Si: silicon with 1 B and 2 Sb added, and 2 Si removed, structure 5a8345; PBEsol; energy from the start: -0.03 eV
LiZr4Se5 (R3m); r2SCAN; net moment: 0.00 μB per atom
triclinic thallium zinc fluoride Tl3ZnF5 (P1); r2SCAN; volume: 18.8 Å³ per atom
CaNiN (P42/mmc), (001) surface, no spin; r2SCAN+rVV10; work function: 2.24 eV
trigonal In2TeO6 (P321); r2SCAN; density: 6.76 g/cm³; energy above competing phases: -96 meV/atom; cohesive energy: 4.26 eV/atom
trigonal NaLiBa2V2O8 (P-3m1); r2SCAN; volume: 15.1 Å³ per atom
monoclinic CsBaScGe2O7 (P2_1/m); r2SCAN; volume: 15.5 Å³ per atom
rhombohedral actinium lead antimonide Ac2PbSb (R-3m); r2SCAN; energy of formation: -1.04 eV per atom